Simulation summary

Compound & Case & Method & Remark & Lower limit of log10 of the uptake rate on hydroxylated SiGe over that on SiOCH (150 °C) & Upper limit of log10 of the uptake rate on hydroxylated SiGe over that on SiOCH (150 °C) \\
\hline
Si0.5Ge0.5(100), with OH on each dimer's Si and H on its Ge, on alternate sides of the row versus methylated amorphous SiO2 (a model of SiOCH), with 2.8 Si-CH3 and 1.4 OH per nm² & initial uptake of bis(ethylcyclopentadienyl)ruthenium with no inhibitor, precursor supplied at 10 Pa & transition-state theory on r2SCAN+rVV10 (no better than guessing on published processes) & this method missed its lab check on sticking probabilities; first steps on ideal surfaces, not a film's selectivity; one patch of a glass that a learned potential made; the limits are for a further step that takes 1 s or no time; the slab may have a lower form; this approach missed its lab check on selectivity; uptake on SiOCH may be too high; uptake on hydroxylated SiGe may be too high & -0.2 & 3.7 \\